First-principles data

Formula  System  Functional  Remark  Result
amorphous InGaZnO4 (cooled at 270 K/ps)  O atom (bonded to 1 In and 3 Zn; 3.99 Å from the defect) at interstitial H (charge -1; as a hydroxyl; nearest metals Zn at 2.4 Å, Ga at 2.4 Å, Ga at 2.8 Å, Ga at 3.4 Å and Ga at 3.6 Å)  r²SCAN  such values missed their lab check; a learned potential made the glass; metals trap two of the electrons, and in HSE06 such forms are almost never as stable as charge +1; includes a lasting rearrangement of the glass  C_Q(¹⁷O) -2.62 MHz; EFG tensor asymmetry 0.31
(In, Li) co-doped anatase TiO2 (1 In_Ti + 1 Li_i in 8 f.u.)  minimum-energy arrangement among those tried, cell and ions relaxed to zero stress, Cm, a ≤ b along the undistorted anatase axes, single-domain state, fixed cell, 0 K  DFT-LDA  the same calculation in r2SCAN+rVV10 missed its lab check; functionals disagree over twofold along one direction  lowest eigenvalue of ε(0) 23.9; middle principal value of the diagonalised static permittivity tensor 66.2; static relative permittivity ε_r (maximum principal value) 91.5
perovskite SrTiO3 with 1 Ga and 1 Ta both substituting for Ti per 8 formula units  lowest arrangement found, stress-free, space group R3, pseudocubic axes a ≤ b ≤ c  GGA-PBEsol  not checked against measurements; functionals disagree on whether it's polar; omits the quantum motion that keeps real SrTiO3 non-polar; includes local shifts around the defects  average a-axis polar displacement of titanium atoms 0.041 Å; polar displacement parallel to b averaged over titanium sites 0.041 Å; average polar displacement of Ti along c 0.041 Å
amorphous indium gallium zinc oxide with an atomic ratio of In:Ga:Zn = 1:4:1  O atom (bonded to 1 In and 2 Ga; 3.10 Å from the defect) at an O vacancy (charge 0; the missing O was bonded to 3 Ga; nearest metals Ga at 1.5 Å, Ga at 1.7 Å, Ga at 2.3 Å, Ga at 3.1 Å and Zn at 3.1 Å)  LAK on r²SCAN geometries  such values missed their lab check; a learned potential made the glass  C_Q(¹⁷O) 5.36 MHz
(La, Al) co-substituted perovskite SrTiO3 (1 La on Sr sites and 1 Al on Ti sites per 4 formula units)  lowest-energy config. found, (001) film, ε_biaxial = -2%, SG P2  r²SCAN+rVV10  not checked against measurements; for one orientation of the dopants  calculated VBM–CBM gap 2.4 eV
densified amorphous SiO2  one H2O molecule, at one cell's lowest site, centred 1.6 Å from the nearest atom of the undisturbed glass, closest contact H to O 1.64 Å  r²SCAN+rVV10  not checked against measurements; the glass is a bond-switching model  incorporation energy relative to the isolated gas species (negative if bound) -0.69 eV; zero-point energy correction to the solution energy 0.15 eV
bare ruthenium(0001)  reaction Hf(NMe2)4 → Hf(NMe2)3* + NMe2* (Hf(NMe2)4 = tetrakis(dimethylamido)hafnium) at a full inhibitor layer of iodoethane (bound by EtI → C2H4* + I* + ½ H2; 2.5 per nm²), A = 1.57 nm², P = 10 Pa  transition-state theory on optB88-vdW//r²SCAN+rVV10  not checked against measurements; from a constrained structure, not a true saddle; the inhibitors move aside, over an unknown barrier; with estimated vibrations  log10(k/s⁻¹) from the adsorbed state at 250 °C -10.0
Tl substituting for Au at the Σ7 (321)[-111] symmetric tilt grain boundary in fcc Au  one Tl atom per 0.32 nm² of boundary, pulled along its normal at 0 K with the lateral lattice held, 44-site bicrystal 5.1 Å across at its narrowest with boundaries 12 Å apart  r²SCAN  not checked against measurements  last normal stress before it first gives way 4.4 GPa
gas-phase dissociative electron attachment e⁻ + ZrF(NMe2) → ZrF⁻ + NMe2  -  B2GP-PLYP-D3(BJ)//ωB97X-D3(BJ)  not checked against measurements; a ground state's spin is unsure; spin-contaminated  thermochemical threshold at 0 K 3.20 eV
clean (111) surface of copper  Cl atom (in ClGa; bonded to Ga) of reacted GaCl3 (split into ClGa (on Cu) and 2 × Cl (on Cu)), adsorption density 1.14 nm⁻²  RPBE ΔSCF on r²SCAN+rVV10 geometries  its lab check passed, but had no case like this; other products may be lower  Cl 2p3/2 BE (vs. E_F, one-point calibration to experiment) 198.58 eV
the reaction Ni(CH3N(CH3)CH2CHN(CH3)CH3)Cl2* → NiCl2* + CH3N(CH3)CH2CHN(CH3)CH3* on Si-terminated NiSi2(111)  -  optB88-vdW//rev-vdW-DF2  the same calculation in rev-vdW-DF2 missed its lab check; the path may rise further; only an estimate, as no saddle converged  barrier height from the adsorbed reactant to the transition state 0.01 eV
amorphous In-Ga-Zn oxide (In:Ga:Zn = 2:1:1)  Ga atom (bonded to 4 O at 1.83 to 1.92 Å), defect-free, quenched sample 3  r²SCAN  such values missed their lab check; a learned potential made the glass  ⁷¹Ga QCC (C_Q) -18.0 MHz; EFG tensor asymmetry 0.85
gas-phase dissociation CoCp(CO)2 → CoCp(CO) + CO  -  CCSD(T)//ωB97X-D3(BJ)  not checked against measurements; some of this molecule's thresholds have a large triples correction  bond dissociation energy (BDE) at 0 K 1.92 eV
chlorine-terminated silicon (100) in the 2×1 reconstruction (one Cl at each end of every dimer)  one impact of a neutral 25 eV Ar atom, incident along the normal, on a line that passes 0.51 Å from Cl 1.9 Å above the top and 0.27 Å from Si at the top, slab at 0 K, depths below the host's highest atom, negative above it  r²SCAN molecular dynamics  one trajectory, not a mean  depth of the projectile at t = 1.2 fs -5.56 Å; depth of the projectile at t = 7.1 fs -4.91 Å; depth of the projectile at t = 13.1 fs -4.26 Å; depth of the projectile at t = 19.4 fs -3.62 Å; depth of the projectile at t = 24.1 fs -3.25 Å; depth of the projectile at t = 29.8 fs -3.00 Å
gas-phase electron-impact dissociative ionization HNO3 + e⁻ → O⁺ + HONO + 2e⁻  parent molecule: nitric acid  ωB97M-V//ωB97X-D3(BJ)  unsure, as CCSD(T) disagrees  thermochemical threshold at 0 K 16.93 eV
w-GaN:In with In at 8.33% of cation sites  (0001)-oriented film at -1% biaxial strain, single Ga44In4N48 special quasirandom structure, monodomain  DFT-LDA  the same calculation in r2SCAN+rVV10 missed its lab check  out-of-plane d33,f of a substrate-clamped film 1.83 pm/V